Calculated properties

[r2SCAN] KCuZrS₃ (Cmcm): mean Bader effective charge QB of K = 0.84 e, mean Bader effective charge QB of Cu = 0.45 e, mean Bader effective charge QB of Zr = 2.17 e, mean Bader effective charge QB of S = -1.15 e
[r2SCAN+U] CrVW2O8 (Cmmm): mean Bader effective charge QB of Cr = 1.94 e, mean Bader effective charge QB of V = 2.02 e, mean Bader effective charge QB of W = 2.90 e, mean Bader effective charge QB of O = -1.22 e
[r2SCAN] Pt3Sb2 (Ibam): mean Bader effective charge QB of Pt = -0.57 e, mean Bader effective charge QB of Sb = 0.85 e
[r2SCAN] TaGaAl (Cmcm): mean Bader effective charge QB of Ta = 0.26 e, mean Bader effective charge QB of Ga = -0.62 e, mean Bader effective charge QB of Al = 0.36 e
[r2SCAN] RuIrPd₂ (R3m): mean Bader effective charge QB of Ru = 0.23 e, mean Bader effective charge QB of Ir = -0.10 e, mean Bader effective charge QB of Pd = -0.06 e
[r2SCAN] Ag₂Au₂Zn₃ (C2/m): mean Bader effective charge QB of Ag = 0.01 e, mean Bader effective charge QB of Au = -0.66 e, mean Bader effective charge QB of Zn = 0.43 e
[r2SCAN] Zr₃Ta₄ (I4/mmm): mean Bader effective charge QB of Zr = 0.67 e, mean Bader effective charge QB of Ta = -0.50 e
[r2SCAN+U] YbMnO4 (I41/amd): mean Bader effective charge QB of Yb = 2.23 e, mean Bader effective charge QB of Mn = 2.01 e, mean Bader effective charge QB of O = -1.06 e
[r2SCAN] MgCrN₂ (P6₃/mmc): mean Bader effective charge QB of Mg = 1.71 e, mean Bader effective charge QB of Cr = 1.60 e, mean Bader effective charge QB of N = -1.66 e
[r2SCAN] Y₅Os₄Ge₁₀ (P4/mbm): mean Bader effective charge QB of Y = 1.71 e, mean Bader effective charge QB of Os = -1.17 e, mean Bader effective charge QB of Ge = -0.39 e
[r2SCAN] HfCr₅P₃ (P2₁/m): mean Bader effective charge QB of Hf = 1.69 e, mean Bader effective charge QB of Cr = 0.64 e, mean Bader effective charge QB of P = -1.62 e
[r2SCAN] NaSmGeO₄ (Pnma): mean Bader effective charge QB of Na = 0.88 e, mean Bader effective charge QB of Sm = 2.26 e, mean Bader effective charge QB of Ge = 2.40 e, mean Bader effective charge QB of O = -1.39 e
[r2SCAN] Ba2Pd6GeTe (C2/m): mean Bader effective charge QB of Ba = 1.35 e, mean Bader effective charge QB of Pd = -0.44 e, mean Bader effective charge QB of Ge = 0.21 e, mean Bader effective charge QB of Te = -0.29 e
[r2SCAN] Sr₄AgZn₃ (Pmm2): mean Bader effective charge QB of Sr = 1.24 e, mean Bader effective charge QB of Ag = -1.40 e, mean Bader effective charge QB of Zn = -1.18 e
[r2SCAN+rVV10] C21H10BrClMnNO4 (P-1): mean Bader effective charge QB of Cl = -0.24 e
[r2SCAN] Ba6MgSi2 (Immm): mean Bader effective charge QB of Ba = 0.83 e, mean Bader effective charge QB of Mg = -1.51 e, mean Bader effective charge QB of Si = -1.64 e